The (11$\bar{2}$0) face of In$_{3}$NiPd [P$\bar{3}$m1] (8.9-Å-thick slab) was studied in HSE, where its calculated bandgap equals 0.00 eV.